* Zr₂Ta₃Ir (space group P6₃/mmc), neutral vacant tantalum site (VTa), calculated in a cell of 36 atoms: DFT-r2SCAN mean outward shift of the defect site's first shell of neighbours -0.009 Å, largest shift of a host atom 0.131 Å
* Sn3Pt2S8Se2 (space group P3m1), neutral S vacancy (site 3 of 8), 60-atom cell: r2SCAN+D3(BJ) mean outward shift of the defect site's first shell of neighbours -0.014 Å, largest shift of a host atom 0.770 Å